First-principles data

BaSrTi2O6 in P4/mmm, +1% uniaxial strain along [001]; PBE; energy relative to the unstrained cell 0.932 meV/atom; uniaxial stress, positive in tension 2.324 GPa
magnesium arsenide in Pn-3m, (001)-plane biaxial strain: +1.6%; r2SCAN; energy relative to the unstrained cell 4.190 meV/atom; mean in-plane stress, positive in tension 1.754 GPa
Ga3 O6 Y1 in R3, (0001)-plane biaxial strain: -1%; PBE; energy relative to the unstrained cell 2.633 meV/atom; mean in-plane stress, positive in tension -3.816 GPa
Ir1 Pt1 W2 in Pmm2, ε_[010] = +3%, uniaxial; MACE-MPA-0 (machine-learned potential); energy relative to the unstrained cell 18.89 meV/atom; uniaxial stress, positive in tension 12.87 GPa
γ-CuBr in F-43m, +1% uniaxial strain along [111]; PET-OMAD-S (machine-learned potential); energy relative to the unstrained cell 0.302 meV/atom; uniaxial stress, positive in tension 0.442 GPa
Mo1 S1 Se1, sheet, uniaxial strain of +1.6% in the sheet plane, transverse to the shortest primitive vector, no Poisson relaxation; LDA; energy relative to the unstrained cell 2.838 meV/atom; uniaxial stress, positive in tension 2.037 N/m
wurtzite zinc sulfide, under biaxial strain of -1.5% in the (0001) plane, other dimensions fixed; PBE; energy relative to the unstrained cell 5.299 meV/atom; mean in-plane stress, positive in tension -2.659 GPa
ordered Si0.5Sn0.5 in Pmma, (001)-plane biaxial strain: -1.5%; GFN1-xTB (tight binding); energy relative to the unstrained cell 3.026 meV/atom; mean in-plane stress, positive in tension -1.096 GPa
Br1 Cl1 N2 Zr2 in Pmm2, (001)-plane biaxial strain: +1.6%; PBE+D3(BJ); energy relative to the unstrained cell 6.254 meV/atom; mean in-plane stress, positive in tension 3.098 GPa
Ge1 Mg2 O6 Si1 in Cc, (010)-plane biaxial strain: +1.2%; SevenNet-0 (machine-learned potential); energy relative to the unstrained cell 1.983 meV/atom; mean in-plane stress, positive in tension 2.393 GPa
Al1 Cl12 K4 Ta1 in R-3m, under biaxial strain of +2.4% in the (10-10) plane, other dimensions fixed; MACE-MPA-0 (machine-learned potential) (remark: doubtful: it relaxed to a cell whose proportions differ from the given one's by over 8%); energy relative to the unstrained cell 1.574 meV/atom; mean in-plane stress, positive in tension 0.302 GPa
CdGe2SiTe5 in P3m1, -2.4% biaxial strain in the (0001) plane; LDA (remark: doubtful); energy relative to the unstrained cell 2.785 meV/atom
antimony telluride, sheet, uniaxial ε = +1.6% along the shortest lattice translation; LDA; energy relative to the unstrained cell 1.532 meV/atom; uniaxial stress, positive in tension 0.983 N/m
S1 Se2 Sn5 Te2 in Imm2, under biaxial strain of +3% in the (100) plane, other dimensions fixed; PBE; energy relative to the unstrained cell 11.26 meV/atom; mean in-plane stress, positive in tension 1.786 GPa
Hf2TaNbC4 in C2/m, +1.5% biaxial strain in the (001) plane; MACE-MPA-0 (machine-learned potential); energy relative to the unstrained cell 11.23 meV/atom; mean in-plane stress, positive in tension 9.876 GPa
ordered Cd0.25Zn0.75Te in Amm2, ε_[001] = +2.4%, uniaxial; AM05; energy relative to the unstrained cell 2.080 meV/atom; uniaxial stress, positive in tension 0.969 GPa
Pd3NiGe2Si2 in Pm, +2% biaxial strain in the (001) plane; MACE-MPA-0 (machine-learned potential); energy relative to the unstrained cell 6.143 meV/atom; mean in-plane stress, positive in tension 3.212 GPa
15R-SiC in R3m, +1.5% biaxial strain in the (0001) plane; PET-OMat-S (machine-learned potential); energy relative to the unstrained cell 8.105 meV/atom; mean in-plane stress, positive in tension 8.005 GPa
As1 Ga1 In1 P1 in R3m, under biaxial strain of +1% in the (0001) plane, other dimensions fixed; PBEsol; energy relative to the unstrained cell 2.115 meV/atom; mean in-plane stress, positive in tension 1.477 GPa
ordered Mg0.5Zn0.5O in Pmc21, ε_[100] = +0.8%, uniaxial; PBEsol; energy relative to the unstrained cell 0.263 meV/atom; uniaxial stress, positive in tension 0.953 GPa
Cd1 Pb1 Te2 in R-3m, ε_[0001] = -2.4%, uniaxial; r2SCAN; energy relative to the unstrained cell 2.554 meV/atom; uniaxial stress, positive in tension -1.064 GPa
ordered Sn0.625Ge0.375O in Imm2, (001)-plane biaxial strain: +1.5%; rVV10; energy relative to the unstrained cell 3.919 meV/atom; mean in-plane stress, positive in tension 2.344 GPa
Pb6 S7 Sn1 in R-3, -3% strain along [11-20], no Poisson relaxation; PBEsol; energy relative to the unstrained cell 7.083 meV/atom; uniaxial stress, positive in tension -3.126 GPa
Ru2GaP in P21, -2% uniaxial strain along [001]; PBEsol; energy relative to the unstrained cell 3.133 meV/atom; uniaxial stress, positive in tension -3.595 GPa